Simulation summary

At the PBEsol+SOC level, cubic TaCo2Al (space group #225) (ε_biax = +1% in the (001) plane, all other strains zero) (remark: doubtful: the smearing may have much effect on the result) shows a total magnetic moment per atom of 0.49 μ_B/atom. Experiment gives unstrained TaCo2Al (L2_1, Fm-3m) a saturation moment per atom of 0.375 μB.

According to PBEsol, orthorhombic MnAl (space group #74) (ferromagnetic) has a total magnetic moment per atom of 0.65 μ_B/atom.

According to HISS, Fe7Pd9 (space group I4/mmm) (remark: not the ground state) has a total magnetic moment per atom of 0.25 μ_B/atom.

At the SOGGA level, orthorhombic LaCoO3 (space group #74) (at a pressure of 6 GPa) shows a total magnetic moment per atom of 0.21 μ_B/atom. In the lab, LaCoO3 (phase not stated) shows a saturation moment per atom of 0.14 μB (epitaxial film under tensile strain).

At the r2SCAN level, tetragonal Mn3Pd4In (space group #139) (at a pressure of 8 GPa) (remark: not the ground state; doubtful: it relaxed to a cell whose proportions differ from the given one's by over 8%) shows a total magnetic moment per atom of 1.70 μ_B/atom.

According to r2SCAN, orthorhombic Co5Ni3 (space group #65) (+2.25% [100] uniaxial strain, lateral dimensions fixed) has a total magnetic moment per atom of 1.40 μ_B/atom.

At the LDA level, orthorhombic FeCo2Rh (space group #25) (remark: not the ground state) shows a total magnetic moment per atom of 1.26 μ_B/atom.

At the PBEsol level, rhombohedral KIn2TiCl6 (space group #146) (uniaxial [1-100] strain of -2%) shows a total magnetic moment per atom of 0.10 μ_B/atom.

At the WC level, hexagonal CeMn3B2 (space group #191) shows a total magnetic moment per atom of 0.65 μ_B/atom.

According to AM05, MnB4 (space group Pnnm) (+0.75% uniaxial strain along [100]) has a total magnetic moment per atom of 0.10 μ_B/atom.

At the r2SCAN level, monoclinic Ta2CrFeRu2 (space group #12) (uniaxial [100] strain of +1.5%) (remark: doubtful) shows a total magnetic moment per atom of 0.16 μ_B/atom.

According to HSE06, tetragonal BaLaMn2S5 (space group #123) (at a pressure of 2 GPa) has a total magnetic moment per atom of 1.00 μ_B/atom.

At the r2SCAN level, cubic WCo3 (space group #223) (ferromagnetic) shows a total magnetic moment per atom of 0.73 μ_B/atom.

According to MGGAC, cubic WCo (space group #221) (remark: not the ground state) has a total magnetic moment per atom of 1.18 μ_B/atom.

At the PBEsol level, monoclinic AlVNb2O8 (space group #8) (ferromagnetic (001) planes stacked antiferromagnetically) shows a total magnetic moment per atom of 0.00 μ_B/atom.

At the r2SCAN level, orthorhombic HfMnCoPt (space group #47) (at the lattice parameters of VMnCoPt) shows a total magnetic moment per atom of 0.96 μ_B/atom.